First-principles data

According to HSE06 hybrid DFT, a substitutional Pb impurity at the Al site in β-AlCo (1 of 16 replaced) has a near-Fermi-level density of states (DOS, window half-width ≈ 0.4 eV) of 0.362 states/eV per atom.

At the r2SCAN meta-GGA level, a substitutional Ag impurity at the Ni site in Al2NiSr (space group No. 160) (with 12.5% silver) shows a near-Fermi-level density of states (DOS, window half-width ≈ 0.4 eV) of 0.547 states/eV per atom.

According to MS-B86bl, a substitutional As impurity at the Pt site in A15 Mo3Pt (with 12.5% arsenic) has a near-Fermi-level density of states (DOS, window half-width ≈ 0.4 eV) of 0.895 states/eV per atom.

According to r2SCAN+rVV10+SOC, a neutral Zn-on-In antisite in Rh2ZnIn2 (space group P4/mbm) (30-atom cell) has a near-Fermi-level density of states (DOS, window half-width ≈ 0.4 eV) of 0.370 states/eV per atom.

At the DFT (PBEsol) level, Zr substituting for Cu (next to 8 Cu) in beta1-Cu3Al (space group Fm-3m) (1 in 24) shows a near-Fermi-level density of states (DOS, window half-width ≈ 0.4 eV) of 0.387 states/eV per atom.

According to DFT (PBEsol), a substitutional Sn impurity at the Ir site in Cr3Ir (space group No. 223) (with 12.5% tin) has a near-Fermi-level density of states (DOS, window half-width ≈ 0.4 eV) of 1.267 states/eV per atom.

At the SCAN+rVV10 level, a substitutional I impurity at the Se site (site 3 of 3) in GeLa6Se5 (space group No. 12) (1 of 15 replaced) shows a near-Fermi-level density of states (DOS, window half-width ≈ 0.4 eV) of 0.501 states/eV per atom.

According to DFT-LDA, a substitutional I impurity at the Te site (next to 3 Pd) in HfPdTe4 (space group No. 164) (1 of 16 replaced) has a near-Fermi-level density of states (DOS, window half-width ≈ 0.4 eV) of 0.496 states/eV per atom.

According to HSE06 hybrid DFT, Hf2MnO3 (space group P-62c) has a near-Fermi-level density of states (DOS, window half-width ≈ 0.4 eV) of 0.173 states/eV per atom, a largest local spin magnetic moment μ_spin of 4.164 Bohr magnetons and an alloy formation enthalpy from the P-62m parent compounds HfO and MnO of 23.13 meV atom⁻¹.

According to HSE12s, a neutral vacancy on the Ga sublattice in Ga2RhSr6 (space group No. 157) (27-atom simulation cell) has a near-Fermi-level density of states (DOS, window half-width ≈ 0.4 eV) of 0.629 states/eV per atom.

At the DFT (PBEsol) level, Mo2Ir3Si4 (space group Imm2) shows a near-Fermi-level density of states (DOS, window half-width ≈ 0.4 eV) of 0.503 states/eV per atom.

At the DFT (PBEsol) level, Sc8AlInBi2N4 (space group Imm2) shows a near-Fermi-level density of states (DOS, window half-width ≈ 0.4 eV) of 0.485 states/eV per atom and an alloy formation enthalpy from the P-6m2 parent compounds Sc4InBiN2 and Sc4AlBiN2 of 0.730 meV atom⁻¹.

According to DFT (PBEsol), AlCo4GaTi2 (space group No. 123) has a near-Fermi-level density of states (DOS, window half-width ≈ 0.4 eV) of 0.575 states/eV per atom, a spin polarization near the Fermi level of 39.67 % and a largest local spin magnetic moment μ_spin of 0.573 Bohr magnetons.

According to DFT (PBEsol), a substitutional Hg impurity at the Ag site in AgCa2In (space group No. 225) (1 of 8 replaced) has a near-Fermi-level density of states (DOS, window half-width ≈ 0.4 eV) of 0.615 states/eV per atom.

At the DFT (PBEsol) level, neutral Nb on the Zr site (site 2 of 2) in N5NbTi2Zr2 (space group No. 160) (40-atom simulation cell) (remark: doubtful: the cells may differ in a second way, such as a distortion that only some of them made, so their differences needn't come from the stated change) shows a near-Fermi-level density of states (DOS, window half-width ≈ 0.4 eV) of 0.387 states/eV per atom.

At the N12 level, MoN (space group No. 194) shows a near-Fermi-level density of states (DOS, window half-width ≈ 0.4 eV) of 0.440 states/eV per atom.